Simulation summary

PBEsol predicts that the Cr solute–vacancy exchange jump into a neighboring Ru site of Ru (P6_3/mmc) (jump distance 2.64 Å, fractional displacement (0.33, 0.67, 0.5)) (remark: not checked against measurements) has an energy barrier Eb of 1.59 eV.
r²SCAN gives the Sb solute–vacancy exchange jump into a neighboring Ag site of Ag (Fm-3m) (jump distance 2.9 Å, fractional displacement (0, 0.5, 0.5)) (remark: not checked against measurements) an energy barrier Eb of 0.49 eV.